Computed values

Within LAK with a full core hole on r²SCAN geometries, an O atom (neighbours Ga at 1.85 Å (which has 4 O), Zn at 1.89 Å (3 O), Zn at 1.98 Å (4 O); 3.93 Å from the defect) at an O vacancy (charge +2; the missing O was bonded to 2 Ga and 1 Zn; nearest metals Zn at 1.8 Å, Ga at 2.2 Å, Ga at 2.3 Å, Zn at 2.9 Å and Zn at 3.4 Å) in amorphous-phase InGaZnO₄ (broadening of 1 eV, energy axis shifted so the ZnO peak matches experiment) (remark: not checked against measurements; a learned potential made the glass) is found to have a σ_peak (O K-edge absorption, 1st of 3 peaks) of 0.72 Mb, an O K-edge XAS peak cross-section (peak 2 of 3) of 1.09 Mb and an O K-edge XANES peak cross-section (peak 3 of 3) of 0.45 Mb.